Simulation summary

According to EAM (force field), hexagonal Al3 Cu3 Ni2 in P-62m, hexagonal (remark: without LO-TO splitting) has a highest zone-center phonon of 318 cm-1.

At the DFT-PBEsol level, monoclinic C1 Ga1 Mn2 in C2/m, monoclinic (remark: doubtful: it relaxed to a cell whose proportions differ from the given one's by over 8%) shows a volume of 10.7 Å³/atom.

According to rVV10, orthorhombic Nb1 S8 Sn1 Ta2 in Pmm2, orthorhombic has a volume of 21.2 Å³/atom.

At the DFT-HSE06 level, cubic Ba3 O5 Si1 in P-43m, cubic shows a lattice constant a of 5.481 Å, a density of 5.244 g/cm³ and a mean distance to the nearest neighbour of 2.120 Å.

According to DFT-PBEsol, Hg5SSe4 in I4/mmm has a formation energy of -0.11 eV/atom.

At the PET-OMAD-S (machine-learned potential) level, orthorhombic Bi1 Pt1 Te1 in Pmn21, orthorhombic (+0.8% [001] uniaxial strain) shows a volume of 25.9 Å³/atom.

According to DFT-PBEsol, hexagonal P3 W2 in P-6m2, hexagonal has a resistivity times mean free path, ρλ (in the basal plane) of 20.14 10⁻¹⁶ Ω m², a Poisson's ratio (Hill average) of 0.283, a longitudinal speed of sound in a polycrystal of 5.703 km/s, a transverse speed of sound in a polycrystal of 3.137 km/s and an elastic Debye temperature of 418.6 K.

At the RPA@r2SCAN level, trigonal Au1 In2 Ni1 in P-3m1, trigonal shows a formation energy of -0.18 eV/atom.